First-principles data

According to r2SCAN+rVV10, orthorhombic Li3Ag2 in Cmcm, no. 63 has a ρ of 4.92 g/cc, a signed distance to the hull of all other phases (positive above) of 6 meV atom⁻¹, an atomisation energy per atom of 2.36 eV/atom and a density of states at the Fermi energy of 0.31 per eV per atom.
According to r2SCAN meta-GGA, monoclinic MgZn4O5 in Cm, no. 8 (temperature: 300) has a r2SCAN BTE lattice thermal conductivity along c at 300 K of 22.41 W/(m·K).
At the r2SCAN meta-GGA level, a rhombohedral Pt2Se3(0001) slab in R-3m, no. 166 shows a surface energy γ of 0.05 J/m2.
According to r2SCAN meta-GGA, Nd4HgS2 in Cmcm (remark: 4f moments left out; the magnetic order is undecided) has a magnetic moment per atom of 0.12 μB/atom.